crystal, symmetry, method, result
Nb2V3Si4, P21/c, DFT (r2SCAN), mean Bader charge (Nb) 0.99 e; mean Bader charge (V) 0.83 e; mean Bader charge (Si) -1.12 e
InAgLa, "P6̄m2, no. 187", DFT (r2SCAN), states at the Fermi level 0.58 per eV per atom
USrTlCl₆, "P3̄1c, no. 163", hybrid DFT (HSE06), sizes of the largest moments within atomic spheres (U) 2.72 μB
MnCs₂SiO₄, "Cmc2₁, no. 36", r2SCAN+U, magnetic moment 0.00 μB/atom